BiIn₂La in P4/mmm, No. 123
functional: DFT (PBEsol)
total magnetic moment per atom: 0.00 Bohr magnetons per atom

Cu₄KSe₃(101) in P4/mmm, No. 123
functional: DFT (r2SCAN)
WF: 3.96 eV

MgB9N in R-3m, interstitial Ga
functional: r²SCAN, against HSE06's band edges
defect donor level below the conduction band edge: 0.66 eV
acceptor CTL w.r.t. VBM: 2.22 eV
depth of the deepest CTL from the closest band edge: 0.86 eV

diamond cubic Si, substitutional Al atom
functional: r²SCAN, against HSE06's band edges
acceptor CTL w.r.t. VBM: 0.14 eV
depth of the deepest CTL from the closest band edge: 0.14 eV